- amorphous InGaO_x (In/Ga = 1/5), Ga atom (bonded to 4 O; 3.45 Å from the defect) at interstitial H (charge -1; as H on metal; nearest metals In at 1.8 Å, In at 2.0 Å, Ga at 2.8 Å, Ga at 2.8 Å and In at 3.2 Å): HSE06 on r2SCAN geometries (remark: such values missed their lab check; a learned potential made the glass; usually not the lowest form at this charge; includes a lasting rearrangement of the glass; the sign means little, as η is near 1) NQCC C_Q for Ga-71 18.8 MHz
- hafnium dioxide, recoil event initiated on the oxygen sublattice, monoclinic baddeleyite, a < b < c, β = 99°, bonded to 4 Hf, 192-atom supercell at 0 K, recoil about 3° off a bond axis, pointing away from that neighbour, 43° from pointing at a bonded neighbour, 129° from the c axis, impact parameter 0.9 Å to the O atom 3.7 Å ahead: r2SCAN molecular dynamics (remark: this method missed its lab check in oxides) minimum recoil energy to leave any persistent lattice defect 34.2 eV, displacement threshold energy Ed for creating a Frenkel pair of any atom 34.2 eV
- amorphous In-Ga-Zn-O (In:Ga:Zn = 3:1:1), O atom (of a hydroxyl; neighbours In at 2.27 Å (which has 5 O), In at 2.28 Å (5 O), In at 2.29 Å (6 O); H at 0.967 Å; 0.97 Å from the defect) at interstitial H (charge +1; as a hydroxyl; nearest metals In at 2.5 Å, Ga at 2.6 Å, In at 2.7 Å, In at 2.7 Å and In at 2.7 Å), convolved with a 1 eV broadening function, energies calibrated on the observed peak of ZnO: r2SCAN with half a core hole (remark: not checked against measurements; a learned potential made the glass) maximum cross-section σ_max of the 1st of 3 O K-edge absorption peaks 1.10 Mb, O K-edge XAS peak cross-section (peak 2 of 3) 0.97 Mb, O K-edge NEXAFS cross section at the 3rd of 3 maxima 0.84 Mb
- Si(110):H (1 H per top Si), etch step (*Si)Si(OH)3 + H2O(g) + NH3(g) → *SiH + NH3(g) + Si(OH)4(g) (H2O breaking the last Si-Si back bond, with NH3 as the proton's relay; once the site has reacted with 2 H2O), in-plane cell area of 1.25 nm²: RPBE//r2SCAN+rVV10 (remark: not checked against measurements; may include the relief of strain in an etched pit) E_rxn (non-interacting products minus non-interacting reactants) -3.36 eV, energy of the adsorbed products relative to the separated reactants -3.35 eV, ΔE for desorbing both volatile reaction products -0.02 eV